First-principles data

HSE06-D3(BJ)//r²SCAN+rVV10 with a ωB97M-V cluster correction predicts that the etch step (*O)3Si(OH) + HF(g) + HF(g) → (*O)2SiF(OH) + *OH + HF(g) (HF breaking the Si-O back bond, with a second HF as the proton's relay) on a-SiO2 slab carrying 1.4 free OH per nm² of surface (reacting Si initially has O nearest neighbors at 1.62, 1.63, 1.65 and 1.66 Å and loses its bond to the one at 1.66 Å, 1.45 nm² cell) (remark: not checked against measurements; a lower adsorbed state, with the proton already passed, may exist; one patch of a glass that a learned potential made; one site of one small amorphous model; the surface is metastable, as it has a lower form) has a pre-reaction coadsorption energy of the two molecules (negative values indicate binding) of -1.20 eV.